First-principles data

At the DFT (LDA) level, Li2TiCl6 (space group R-3, no. 148) shows a directional harmonic mean hole mass ⟨1/m_h*⟩⁻¹ of 1.491 m_0.

At the revTPSS level, Ti2PtAu (space group Cmmm, no. 65) shows an electronic density of states near the Fermi level (within about 0.2 eV) of 1.082 states/eV per atom and an average band velocity magnitude at E_F of 3.823 10⁵ m/s.

According to hybrid DFT (HSE06), TiRu2RhAl2 (space group P2/m, no. 10) has a computed energy gap of 0.00 eV.

According to optB88-vdW, PdPt7Ge2 (space group Cm, no. 8) has an average volume per atom of 16.7 Å^3/atom.

At the hybrid DFT (HSE06) level, HgGa4P4Se (space group R3m, no. 160) shows a formation energy of -0.45 eV per atom.

According to DFT (r2SCAN), ZrFe2Ga (space group Fm-3m, no. 225) has a ρ_calc of 7.606 g cm⁻³, an average distance from each atom to its closest neighbor of 2.684 Å, a lattice constant a of 6.198 Å and a mean Zr-site bond distance (CN = 8) of 2.684 Å.

At the DFT (PBEsol) level, MgAs2 (space group P2_1/m, no. 11) shows a lowest ω_opt(Γ) (< 0 if imaginary) of 39.56 1/cm.

At the r²SCAN+D4 level, Sr2AgAuBi2 (space group Cm, no. 8) (remark: doubtful: it includes the strain energy of another functional's geometry) shows a formation energy of -0.76 eV per atom.

According to DFT (LDA), Ba2ScBiO6 (space group R-3, no. 148) has a computed energy gap of 1.89 eV.

According to evGW0@r²SCAN, HfSnS4 (space group P3m1) (-0.75% biaxial strain in the (0001) plane) has a computed energy gap of 2.30 eV.

At the DFT (r2SCAN) level, BaMg2AuZn (space group I4mm) shows a lattice constant a of 4.561 Å, a cell parameter along the c axis of 12.27 Å, a ρ_calc of 5.835 g cm⁻³ and an average distance from each atom to its closest neighbor of 2.932 Å.

According to DFT (r2SCAN), SrCa5Te6 (space group C2/m, no. 12) (remark: without LO-TO splitting) has a highest-frequency Γ mode without LO–TO splitting of 213 1/cm.